DFT results

Q: What does DFT (PBE) give for the (100) surface of In2AsSb (Pmn21) (6.8 Å film)?
A: The ⟨d_NN⟩ is 2.724 angstrom, the film thickness (nucleus to nucleus) is 5.247 angstrom and the shortest interatomic distance is 2.658 angstrom.

Q: What does MACE-MPA-0 (machine-learned potential) give for a neutral vanadium antisite on the molybdenum site in MoVS₂Te₂ (P3m1) (24-atom cell, from the pure elements) (remark: doubtful: it includes the strain energy of another functional's geometry)?
A: The ΔE_f is -0.02 eV.

Task: estimate the DFT (PBEsol) result for Ti₃Co₃Si₂Ge (P-6).
Answer: heat of formation -0.81 eV atom⁻¹

Q: What does r2SCAN meta-GGA give for HfZr5N4 (Pm)?
A: The calculated density is 7.948 g cm⁻³, the ⟨d_NN⟩ is 2.282 angstrom, the lattice parameter along the a axis is 5.637 angstrom, the b is 3.256 angstrom, the cell length c is 8.082 angstrom and the lattice parameter β (conventional cell) is 103.4 degrees.

Q: What does DFT (PBEsol) give for a (11-20) slab of CSi₇ (R3m) (9.1 Å film)?
A: The surface energy per unit area is 1.08 J/m².

Q: What does PBE+D3(BJ) give for a freestanding sheet of ordered In₀.₅Ga₀.₅Se (R3m) (4 layers) (remark: doubtful)?
A: The ionization energy is 5.59 eV.

Task: estimate the DFT (PBEsol) result for silver antimonate (AgSbO₃) (R-3c).
Answer: calculated band gap 0.00 eV
When AgSbO3 (phase not stated) is measured, the band gap is 2.3 eV.

Task: estimate the SevenNet-0 (machine-learned potential) result for a (110) slab of rock-salt strontium sulfide (Fm-3m) (8.5 Å film).
Answer: surface energy per unit area 0.76 J/m²

Task: estimate the DFT-LDA result for a freestanding sheet of 3R-niobium diselenide (3 layers).
Answer: cleavage energy 0.32 J/m²

Task: estimate the DFT-LDA result for CdHgSSe (R3m).
Answer: volume per atom 25.9 Å³ per atom

Task: estimate the PET-MAD-S 1.6 (machine-learned potential) result for a (001) slab of Ge₂Si (C2/c) (16.2 Å film, hydrogen-capped).
Answer: surface energy referenced to the bulk and molecular H₂ 0.307 J/m²

Q: What does rVV10 give for a (0001) slab of CrSi2-type tantalum digermanide (9.0 Å film) (remark: doubtful: it includes the strain energy of another functional's geometry)?
A: The surface energy per unit area is 1.71 J/m².

Q: What does revTPSS give for WO2 (P21/c) (remark: doubtful: it includes the strain energy of another functional's geometry)?
A: The heat of formation is -1.54 eV atom⁻¹.
Measurements on it find a formation enthalpy of -570 kJ/mol (298 K).

Q: What does MACE-MPA-0+D3(BJ) (machine-learned potential) give for a neutral O vacancy (next to 1 H) in KH2PO3S (Cm) (32-atom cell, from the pure elements)?
A: The ΔE_f is 3.85 eV.

Q: What does r2SCAN+D3(BJ)-ATM give for the (110) surface of TaNbSe8 (P422) (8.3 Å film)?
A: The workfunction is 4.07 eV.

Task: estimate the DFT (PBEsol) result for a (0001) slab of β-silicon nitride (P6₃/m) (4.4 Å film).
Answer: surface energy per unit area 3.14 J/m²
When Si3N4 (phase not stated) is measured, the mean surface energy is 1.8 J/m² (clean powder).

Q: What does PET-OMAD-S (machine-learned potential) give for a (11-20) slab of Pb₄SnSe₅ (R-3m) (4.3 Å film)?
A: The surface energy per unit area is 0.26 J/m².

Task: estimate the RPBE result for the (111) surface of Ru (Fm-3m) (6.5 Å film).
Answer: workfunction 4.88 eV
As measured, Ru (hexagonal close packed, P63/mmc) has a work function of 4.71 eV.

Task: estimate the r2SCAN meta-GGA result for Ca3PI3 (I4132).
Answer: lattice parameter along the a axis 12.39 angstrom
As measured, Ca3PI3 (I4132) has a = 12.315 Å.

Q: What does PET-OMAD-S (machine-learned potential) give for ordered Na₀.₇₅Li₀.₂₅H (Pm-3m)?
A: The compression modulus is 24 GPa.

Task: estimate the DFT (PBEsol) result for a neutral vacant germanium site (Va_Ge) (site 2 of 2) in ordered Sn₀.₂₅Ge₀.₇₅O₂ (Immm) (36-atom cell).
Answer: average nearest-neighbor outward relaxation at the defect site 0.098 angstrom and largest displacement of a host atom 0.208 angstrom

Task: estimate the DFT (PBEsol) result for a (001) slab of B33 HfNi (Cmcm) (8.0 Å film).
Answer: ⟨d_NN⟩ 2.540 angstrom, film thickness (nucleus to nucleus) 5.899 angstrom and shortest interatomic distance 2.530 angstrom

Task: estimate the DFT-LDA result for a (110) slab of rock-salt titanium nitride (Fm-3m) (8.9 Å film).
Answer: average DOS within approximately ±0.2 eV of the Fermi level 0.390 states/eV per atom

Q: What does DFT (PBEsol) give for NaPtInPb (F-43m)?
A: The lattice parameter along the a axis is 6.869 angstrom, the calculated density is 11.07 g cm⁻³, the ⟨d_NN⟩ is 2.974 angstrom and the shortest interatomic distance is 2.974 angstrom.

Q: What does DFT-LDA give for the (11-20) surface of CSi2 (P3m1) (6.4 Å film) (remark: doubtful: it includes the strain energy of another functional's geometry)?
A: The surface energy per unit area is 1.66 J/m².

Q: What does r2SCAN meta-GGA give for a (100) slab of LaNiBP (P4/nmm) (10.1 Å film)?
A: The workfunction is 3.35 eV.

Q: What does DFT (PBEsol) give for O substituting for N in TaNbCN (Pmm2) (25% O)?
A: The average DOS within approximately ±0.4 eV of the Fermi level is 0.444 states/eV per atom.

Task: estimate the r2SCAN meta-GGA result for Ta substituting for Nb in NbNiAl2 (I-4m2) (11.1% Ta).
Answer: average DOS within approximately ±0.4 eV of the Fermi level 0.772 states/eV per atom

Task: estimate the DFT-LDA result for manganese(II) oxide (MnO) (R-3m).
Answer: maximum site-projected spin moment 4.592 μB
In experiments on it, the ordered moment is 4.7 μB (NaCl type, rhombohedrally distorted, for Mn).

Task: estimate the DFT (PBEsol) result for InAlO₃ (R3c).
Answer: C33 255.4 GPa and C44 93.89 GPa

Task: estimate the DFT (PBEsol) result for a neutral vacant indium site (Va_In) (next to 2 P and 2 Sb) in In₃PSb₂ (Cm) (30-atom cell).
Answer: average nearest-neighbor outward relaxation at the defect site -0.351 angstrom and largest displacement of a host atom 0.569 angstrom

Task: estimate the r2SCAN meta-GGA result for a neutral vacant silicon site (Va_Si) (site 1 of 6) in ordered Sn₀.₂Ge₀.₂Si₀.₆ (R3m) (30-atom cell, from the pure elements) (remark: doubtful: it includes the strain energy of another functional's geometry).
Answer: ΔE_f 3.09 eV